- AlBP2 (space group P-4m2), at 8 GPa: GGA-PBEsol lowest zone-centre optic mode frequency (negative when imaginary) 159.1 cm⁻¹